{"compound": "clean amorphous InGaZnO4 surface", "system": "surface Zn atom (bonded to 3 O, and to Cl of the adsorbate; 2.7 Å below the adsorbate-free surface's top heavy atom) beside intact adsorbed BCl3, coverage 0.86 per nm²", "method": "r2SCAN on r2SCAN+rVV10 geometries", "remark": "one small patch, and a learned potential made the glass; partly dissociated, with a bond stretched by over 18%; at best metastable, as a reacted form is lower", "atoms-in-molecules (AIM) charge on Zn in the ground state [e]": 1.30, "q_Bader(Zn) with the core hole (hole charge included) [e]": 1.87}
{"compound": "wurtzite ZnO", "space_group": "P63mc", "system": "Cu on Zn's site next to interstitial Zn, charge +1", "method": "r2SCAN meta-GGA", "Bader effective charge of an individual Zn atom at a distance of 1.1 Å from the defect center [e]": 1.16, "Bader effective charge of an individual O atom at a distance of 1.8 Å from the defect center [e]": -1.22, "mean Bader charge on 2 O atoms at 2.3 Å from the defect centre [e]": -1.26, "Bader effective charge of an individual O atom at a distance of 2.5 Å from the defect center [e]": -1.21, "Bader effective charge of an individual O atom at a distance of 3.1 Å from the defect center [e]": -1.30, "mean Bader charge on 2 Zn atoms at 3.1 Å from the defect centre [e]": 1.26}